The Mn-As pair (Mn_Ga–As_N) in gallium(III) nitride (charge +1, spin 3/2, about Cs symmetry, nucleus: Ga with 4 N at 1.94 to 1.98 Å, 3.29 Å from the atom with the most spin, mean of 2 alike) was studied in HSE06, where its quadrupole coupling eQVzz/h of ⁶⁹Ga equals 9.54 MHz, its field-gradient asymmetry η equals 0.69, its net spin on the atom (in its Voronoi cell) equals 0.010 electrons, its net s spin on the atom (in its PAW sphere) equals 0.005 electrons and its net p spin on the atom (in its PAW sphere) equals 0.007 electrons.
Within r2SCAN on HSE06 geometries, an interstitial Mn atom (Mnᵢ) in germanium (at the measured lattice, charge +1, spin 2, about C3v symmetry, nucleus: Ge with 4 Ge at 2.43 to 2.53 Å and 1 Mn at 2.88 Å, 2.88 Å from the atom with the most spin, mean of 3 alike) is found to have a net spin on the atom (in its Voronoi cell) of -0.026 electrons.
Within binary-encounter-Bethe (BEB) theory on G0W0 levels//ωB97X-D3(BJ), gaseous TeCl(NEtMe) (name: chloro(ethylmethylamido)tellurium) (remark: not checked against measurements) is found to have a total electron-impact ionization cross section at 10 eV of 0.669 Å², a total electron-impact ionization cross section at 12 eV of 1.68 Å², a total electron-impact ionization cross section at 15 eV of 4.21 Å², a total electron-impact ionization cross section at 20 eV of 8.85 Å², a total electron-impact ionization cross section at 30 eV of 15.1 Å² and a total electron-impact ionization cross section at 50 eV of 19.7 Å².
An O atom (neighbours In at 2.05 Å (which has 5 O), In at 2.09 Å (5 O), In at 2.19 Å (6 O); 2.8 Å from the defect) at interstitial H (charge -1; as H on metal; nearest metals Ga at 1.6 Å, In at 2.3 Å, In at 2.9 Å, In at 3.5 Å and In at 3.6 Å) in amorphous In-Ga oxide (In:Ga = 2:1) was studied in LAK ΔSCF on r2SCAN geometries (remark: not checked against measurements; a learned potential made the glass; usually not the lowest form at this charge; includes a lasting rearrangement of the glass; without the cell's charged background, about 0.2 eV higher per unit of positive charge), where its core-level O 1s binding-energy shift (relative to its element's mean in the defect-free film) equals -0.68 eV.
A Ga atom (bonded to 5 O at 1.84 to 2.15 Å) in amorphous indium gallium zinc oxide with an atomic ratio of In:Ga:Zn = 2:3:1 (defect-free, quenched sample 5) was studied in r2SCAN with semicore states (remark: such values missed their lab check; a learned potential made the glass), where its quadrupole coupling C_Q of ⁷¹Ga equals -23.9 MHz.
Within LAK ΔSCF on r2SCAN geometries, an In atom (neighbours O at 2.08, 2.10, 2.12, 2.14 and 2.35 Å; nearest metal Zn at 3.00 Å; 2.36 Å from the defect) at an O vacancy (charge +2; the missing O was bonded to 2 In and 2 Zn; nearest metals In at 2.4 Å, Zn at 2.5 Å, Zn at 2.7 Å, In at 2.8 Å and Zn at 2.9 Å) in amorphous In-Zn oxide (In:Zn = 1:2) (remark: not checked against measurements; a learned potential made the glass; includes a lasting rearrangement of the glass; without the cell's charged background, about 0.2 eV higher per unit of positive charge) is found to have a core-level In 3d binding-energy shift (relative to its element's mean in the defect-free film) of 0.43 eV.
Within r2SCAN ΔSCF on r2SCAN+rVV10 geometries, an O atom (bonded to C; one of 4 alike) of intact adsorbed W(CO)6 on clean (101)-oriented anatase-type TiO₂ surface (coverage 0.86 per nm²) (remark: its lab check passed, but had no case like this) is found to have a core-level O 1s binding energy (from the vacuum level of the adsorbate-free surface, calibrated to one measured line) of 539.46 eV, a core-level O 1s binding-energy shift (relative to the substrate's own line) of 3.88 eV, an initial-state part of the O 1s shift (relative to the substrate's own line) of 2.69 eV and a final-state (screening) part of the O 1s shift (relative to the substrate's own line) of 1.19 eV.
Ge on Al's site at the Al core of the 90° Shockley partial in aluminum antimonide [F-43m, cubic] (Burgers vector 1/6⟨112⟩, line along ⟨110⟩, glide plane (111), core structure: glide set, with the double-period reconstruction, one defect per 17.5 Å of line) was studied in HSE06 on r2SCAN geometries (remark: not checked against measurements), where its most stable charge state (at the core, Fermi level at mid-gap) equals 1 e, its most stable charge state (in the bulk, Fermi level at mid-gap) equals 1 e, its transition level above the bulk valence band (+1/0, in the bulk) equals 1.18 eV and its transition level above the bulk valence band (0/-1, in the bulk) equals 1.50 eV.
The Se-N pair (Se_As–N_As) in gallium(III) arsenide (charge +1, Cs symmetry, local vibrational mode: the highest of 3) was studied in r2SCAN, where its isotope shift of the harmonic wavenumber (¹⁵N in place of ¹⁴N at the defect's N) equals -15.1 cm-1.
the aqueous cleavage of the Si-O bond of Si(OH)-O at a corner of the prism Si6O9, on the edge between its two triangles, whose other corners bear H (a cluster model of SiO2) by water (helped by H3PO4) (3 further explicit waters, etchant at 1 mol/L, associative path) was studied in ωB97M-V/SMD//B3LYP-D4 (remark: this method missed its lab check), where its Gibbs energy of the product complex relative to the separated reactants (25 °C) equals 24.2 kJ/mol.
the homogeneous gas-phase ligand metathesis Ta(CH₃)₃Cl₂ + SiH₃N(CH₃)₂ → Ta(N(CH₃)₂)(CH₃)₃Cl + SiH₃Cl was studied in transition-state theory with Eckart tunneling on ωB97M-V//ωB97X-D3(BJ) (remark: not checked against measurements), where its log10 of the reaction probability per collision (100 °C, high-pressure limit) equals -17.4, its log10 of the reaction probability per collision (200 °C, high-pressure limit) equals -15.2, its log10 of the reaction probability per collision (300 °C, high-pressure limit) equals -13.7 and its log10 of the reaction probability per collision (400 °C, high-pressure limit) equals -12.7.
Within r2SCAN+rVV10, a single Cu atom adsorbed at a close-packed step of Pd(100) (remark: this method missed its lab check on barriers; the slab's magnetism may be an artefact) is found to have a hopping barrier on the upper terrace of 0.747 eV, a hopping barrier along the step's foot of 0.526 eV, a barrier for descending the step by a hop, from its upper edge of 1.006 eV, a Ehrlich-Schwoebel barrier by a hop (descent saddle less terrace saddle) of 0.319 eV, a barrier for descending the step by exchange, from its upper edge of 0.744 eV and a Ehrlich-Schwoebel barrier by exchange (descent saddle less terrace saddle) of 0.058 eV.